Computed values

Crystal  System  Method  Remark  Result
the reaction N2H4* → NH2NH* + H* on Ir(211) precovered with 1.6 acac per nm²  1.82 nm² cell, acac: acetylacetonate  r2SCAN+rVV10//rev-vdW-DF2  the same calculation in rev-vdW-DF2 missed its lab check on clean surfaces' barriers; the layer has a lower arrangement that the search missed; the layer rearranges into a lower form than its reference; the search may have missed a lower arrangement of the layer; any barrier to entering the layer is left out  ETS − E(gas-phase reactant) -1.54 eV
conversion of adsorbed CH3CH2I to adsorbed C2H5 plus adsorbed iodine on Rh(111) covered beforehand by 1.3 hfac per nm²  1.57 nm² cell, hfac: hexafluoroacetylacetonate  optB88-vdW//rev-vdW-DF2  the same calculation in rev-vdW-DF2 missed its lab check on clean surfaces' barriers; any barrier to entering the layer is left out; further bonds break past the saddle  ETS − E(gas-phase reactant) -1.35 eV
decomposition of surface-bound CH3CH(CH3)OH to surface-bound CH3C(CH3)OH and H on Ru(0001) with 2.9 coadsorbed PF3 per nm²  in-plane cell area 1.02 nm²  RPBE//rev-vdW-DF2  any barrier to entering the layer is left out  ETS − E(gas-phase reactant) 1.24 eV
reaction Mo(PhEt)2* → Mo(cyclo[C(CHCH3)CHCHCHCHCH])(PhEt)* + H* on Mo(321) precovered with 7.8 O per nm²  1.67 nm² cell, PhEt: ethylbenzene  RPBE//rev-vdW-DF2  -  ETS − E(gas-phase reactant) 1.49 eV
elementary step SiH4* → SiH3* + H* on the Si termination of tetragonal MoSi2(112) at 16.9 nm⁻² F precoverage  in-plane cell area 1.24 nm²  rev-vdW-DF2  this method missed its lab check on clean surfaces' barriers; the layer has a lower arrangement that the search missed; the surface itself rearranges; the layer rearranges into a higher form than its reference, and a lower one may exist; may include a further rebuilding of the surface  ETS − E(gas-phase reactant) 1.46 eV; transition-state destabilisation relative to the clean surface, both energies referenced to the gas (positive = less stable) 1.23 eV
the reaction Al(N(CH3)2)2(Cp)* → Al(N(CH3)2)(Cp)* + N(CH3)2* on Al-terminated NiAl(100)  -  rev-vdW-DF2  this method missed its lab check  ETS − E(gas-phase reactant) -3.48 eV
reaction Ru(dmbd)(CO)3* → Ru(CH3C(CH2)C(CH2)CH2)(CO)3* + H* on Al-terminated RuAl(100) precovered with 4.3 C2H5 per nm²  1.61 nm² cell, dmbd: 2,3-dimethylbutadiene  RPBE//rev-vdW-DF2  -  ETS − E(gas-phase reactant) 4.18 eV
dissociation of adsorbed NbI5 into NbI4* and I* on Si-terminated NbSi2(10-12) bearing 6.5 CH3 per nm²  in-plane cell area 1.53 nm²  r2SCAN+rVV10//rev-vdW-DF2  the same calculation in rev-vdW-DF2 missed its lab check on clean surfaces' barriers; the barrier may be far too high, as the path may not begin at the reactant's lowest pose; the surface itself rearranges; the layer rearranges into a higher form than its reference, and a lower one may exist; may include a further rebuilding of the surface  ETS − E(gas-phase reactant) 0.97 eV
the reaction SiH3N(CH3)2* → SiH2N(CH3)2* + H* on Si-terminated C54-TiSi2(111) precovered with 13.2 F per nm²  1.36 nm² cell  optB88-vdW//rev-vdW-DF2  the same calculation in rev-vdW-DF2 missed its lab check on clean surfaces' barriers; the layer has a lower arrangement that the search missed; the barrier may be too high, as the path starts above the reactants' lowest state; the surface itself rearranges; counts from the reactant's rearranged layer; the top may be too high, as its layer is in a higher form than the reactant's; the search may have missed a lower arrangement of the layer; may include a further rebuilding of the surface; the layer is metastable; any barrier to entering the layer is left out  ETS − E(gas-phase reactant) -0.42 eV